Simulation summary

Q: What does ωB97X-D3(BJ) give for the gas-phase protolysis Rh(hfac)(CO)2 + HCOOH → Rh(HCOO)(CO)2 + Hhfac (Hhfac: hexafluoroacetylacetone (enol), hfac: hexafluoroacetylacetonate)?
A: The distance between the Rh and O atoms of the reacting bond in the first reactant is 2.05 Å, the Mayer bond order (MBO) of the reactive Rh–O bond in the first reactant is 0.74, the Hirshfeld charge of Rh in the first reactant is 0.25 e, the length of the reacting H–O bond in the second reactant is 0.97 Å and the Mayer bond index for the H-O bond that reacts in the second reactant is 0.95.